First-principles data

BiV2F9 in P321, no. 150; optB88-vdW; density of states within about 0.4 eV of the Fermi level 0.503 states/eV per atom; spin polarisation near the Fermi level 100 %; largest spin moment on one atom 1.844 μB
Li3AgCl4 in R3m, no. 160; WC; bulk modulus 27 GPa
Ti3Fe2Pd in P4/mmm, +3% biaxial strain in the (001) plane; SG4; density of states within about 0.2 eV of the Fermi level 0.891 states/eV per atom; energy relative to the unstrained cell 16.34 meV/atom; mean in-plane stress, positive in tension 5.791 GPa
AuInSTe in R3m, no. 160; PBEsol+SOC (remark: doubtful: it includes the strain energy of another functional's geometry); formation energy -0.15 eV/atom